Calculated properties

Ag3Li4NaS4 (space group P-43m, no. 215), under biaxial strain of +2% in the (001) plane by HSEsol -> calculated lowest direct bandgap 1.921 eV